According to PET-OMat-S+D3(BJ) (machine-learned potential), ordered Ga0.625Al0.375Te0.125Se0.875 (P3m1) (-2.25% biaxial strain parallel to (0001), zero out-of-plane strain) has an energy relative to the unstrained cell of 9.338 meV/atom and a mean in-plane stress, positive in tension of -2.771 GPa.

According to DFT (LDA), GaAl2N3 (I4/mmm) ((001) in-plane biaxial strain of -0.8%) has an energy relative to the unstrained cell of 1.682 meV/atom and a mean in-plane stress, positive in tension of -4.056 GPa.

According to DFT (LDA), AuTlBr4 (C2/m) ((010) in-plane biaxial strain of -2.25%) has an energy relative to the unstrained cell of 3.413 meV/atom and a mean in-plane stress, positive in tension of -0.840 GPa.

At the GFN1-xTB (tight binding) level, Si2GeSn (P3m1) (-1% biaxial strain in the (10-10) plane) shows an energy relative to the unstrained cell of 2.102 meV/atom and a mean in-plane stress, positive in tension of -1.374 GPa.